Simulation summary

* formation of 2 NH₂* from N₂H₄* on Ir(211) at a precoverage of 1.8 CH₂CHCH₂ nm⁻², lateral cell area: 1.09 nm²: r²SCAN+rVV10//rev-vdW-DF2 (remark: the same calculation in rev-vdW-DF2 missed its lab check on clean surfaces' barriers) Ea from the adsorbed reactant 0.35 eV, activation barrier for the back reaction starting from separately adsorbed products 2.93 eV, ETS(covered) − ETS(clean), both relative to the gas phase 0.61 eV
* Ru(0001), with a quarter layer of O in hcp hollows (2×2), band of the antisymmetric C-H stretch of CH3 bonded to O (2 modes per cell) at the reacting site after the step MeOH → OMe* + H* (MeOH dissociates at a bond to H), 1.0 nm² cell: rev-vdW-DF2 (remark: not checked against measurements; the product may have lower forms) integrated IR absorption intensity per cell, polarised along the surface normal 0.1 km/mol
* H* on Rh(111) precovered with 1.3 hfac/nm², 1.57 nm² cell, hfac: hexafluoroacetylacetonate: optB88-vdW//rev-vdW-DF2 (remark: the same calculation in rev-vdW-DF2 missed its lab check on clean surfaces; the clean surface's cell may differ in width) change in adsorbate binding energy from the clean surface (positive = weakened, negative = strengthened) 0.02 eV
* molybdenite (molybdenum disulfide) (P6₃/mmc), pair made of Nb substituting for Mo and N substituting for S, 2H, expt. lattice constants, q = -1, Cs defect symmetry: RPBE interatomic distance d_N–Mo from the defect N, averaged over 2 adjacent Mo atoms 2.013 Å
* single Ir adatom at a close-packed step on vicinal V(110): transition-state theory on PBEsol (remark: the same calculation in r2SCAN+rVV10 missed its lab check on barriers) jump rate per path parallel to the step at its foot, 25 °C 20000 s⁻¹, jump rate per path parallel to the step at its foot, 100 °C 780000 s⁻¹, jump rate per path parallel to the step at its foot, 250 °C 5.3e+07 s⁻¹, jump rate per path parallel to the step at its foot, 400 °C 5.4e+08 s⁻¹
* neutral complex [Pt(CH₃N₅)(OH)₄(H₂O)] in water, octahedral, singlet, ligand bound by 1 ring N, protonated at ring N; ligand, in any protonation state: 5-aminotetrazolate: ωB97M-V/SMD//B3LYP-D4 with no outer waters Wiberg bond index (WBI) for Pt–N(ligand ring) 0.38, smallest WBI between Pt and coordinated OH⁻ 0.44, highest WBI among the Pt–OH bonds 0.61, Wiberg bond index (WBI) of the Pt–water bond 0.27
* monoclinic HfO2 (P21/c), In on Hf's site next to interstitial Li, charge -1, spin 1/2, about C1 symmetry, nucleus: Hf with 7 O at 2.08 to 2.24 Å, 3.23 Å from the atom with the most spin: DD-PBE0 on HSE06 geometries (remark: this charge is never the stable one) Voronoi spin population of the atom 0.147 electrons
* In-site vacancy near the interface of Al₂O₃ atop In-terminated InP(001), site 1.2 Å inside InP from interface 1, where the upper (001) face of InP, terminated by cations, meets Al₂O₃, with 2 O and 2 P nearest neighbours: HISS (remark: one site in one model; a metastable level in HSE06; the defect moves or rebonds away from this site; includes a wider rearrangement of the stack; not converged with the cell's size; a charge may be bound only by the small cell; the same calculation in HSE06 missed its lab check) ε(+2/+1) − E_VBM, InP 0.48 eV
* monoclinic ZrO2 (P21/c), Si on Zr's site, neutral, Si relaxed off the site, averaged over directions: HSE06 (partly with r²SCAN force constants) + T-matrix and Boltzmann transport (remark: the same calculation in r2SCAN missed its lab check; the host's anharmonic force constants fit less well than usual) phonon thermal conductivity at 300 K and a defect density of 1 × 10¹⁷ cm⁻³ 10.6 W/m-K, phononic thermal conductivity at 300 K with 1 × 10¹⁸ defects per cubic centimeter 10.6 W/m-K, κL at 300 K with 1 × 10¹⁹ defects/cm³ 10.3 W/m-K, phonon thermal conductivity at 300 K and a defect density of 1 × 10²⁰ cm⁻³ 8.45 W/m-K, κph (T = 300 K, n_def = 1 × 10²¹ cm⁻³) 4.53 W/m-K
* a shorted capacitor of wurtzite Ga0.67Sc0.33N (0001) between Ru-ended RuAl(001) electrodes, 8 cation planes thick, ordered alloy with zigzag chains of the rarer cation, CsCl-type RuAl strained to fit the film, single domain, at the interface that the polarization points away from: r²SCAN+rVV10 (remark: not checked against measurements; an interface reacted) areal density of contacts between nitrogen in the film and ruthenium in the electrode 14.1 per nm², smallest interatomic separation between film-side N and electrode-side Ru 2.01 Å, mean separation of film N and electrode Ru atoms in contact across the interface 2.13 Å, areal density of contacts between gallium in the film and ruthenium in the electrode 11.7 per nm², smallest interatomic separation between film-side Ga and electrode-side Ru 2.63 Å, mean separation of film Ga and electrode Ru atoms in contact across the interface 2.97 Å
* (101)-oriented alpha-cristobalite SiO₂ with 4.9 Q3 Si-OH surface sites per nm², band of the bend of OH bonded to Si (mixed with the Si-O stretch of OH bonded to Si; motion of the slab's own bonds; the 3rd highest in wavenumber of 3 such; 2 modes per cell) at the reacting site before the step Hf-O-H* + ZrCl4 → Hf-O-ZrCl3* + HCl (earlier: HfCl4 binds at O-H and loses Cl as HCl, then H2O replaces the grafted group's Cl with OH, releasing HCl (three times)), A_cell = 1.6 nm²: PBEsol (remark: such values missed their lab check in r2SCAN+rVV10) intensity-weighted centroid of the harmonic frequencies 876 cm⁻¹
* solution-phase reaction HF + AlCl₂(SbH₂)(H₂O) → AlFCl₂(H₂O) + SbH₃ (solvent: water), solutes in molecular (undissociated) form, 1 M in pure water, implicit solvation only: ωB97M-V/C-PCM//B3LYP-D4 (remark: checked against only a few measurements) G(products) − G(reactants) at 25 °C -132.8 kJ/mol
* AlN(10-10) with one OH adsorbed at each top-layer Al site and one H at each top-layer N site, surface O atom (bonded to W of the adsorbate; accepting an H bond from O; 1.6 Å above the adsorbate-free surface's top heavy atom) beside reacted WF6 (turned into F6OW (with O from the slab, on Al)), adsorption density 1.08 nm⁻²: HSE06 ΔSCF on r²SCAN+rVV10 geometries (remark: its lab check passed, but had no case like this; the surface is metastable, as it has a lower form; other products may be lower) BE(O 1s) relative to E_vac of the surface prior to adsorption (single-line experimental calibration) 536.80 eV
* Ga dangling bond with three N back-bonds plus an added O atom near the interface between Si₃N₄ and the polar faces of GaN, in the GaN, 0.6 Å away from interface 1 with Si₃N₄, gallium face (0001): TASK (remark: one site in one model; shallow levels aren't counted; a lower structure may be missing; the passivant also bonds to other atoms; the defect moves or rebonds away from this site) thermodynamically stable charge state for EF at the GaN valence band maximum 1 e, charge state with the lowest formation energy for EF at the CBM of GaN -1 e
* aqueous conversion of [Bi(C10H12N2O8)(H2O)2]⁻ (dodecahedral, singlet, ligand bound by 2 amine N and 4 carboxyl O) to [Bi(C10H12N2O8)]⁻ (octahedral, singlet, ligand bound by 2 amine N and 4 carboxyl O), balanced by liquid water; ligand, in any protonation state: ethylenediaminetetraacetate: r²SCAN-D4/SMD//B3LYP-D4 with no outer waters (remark: not checked against measurements) standard Gibbs energy change (ΔG°, 25 °C) -12.7 kJ/mol
* vapor-phase conversion of SiH₂I₂ and NH₂ into SiHI₂ and NH₃ by an abstraction mechanism: PW6B95-D3(BJ)//ωB97X-D3(BJ) ΔH of reaction at 298 K -90.2 kJ/mol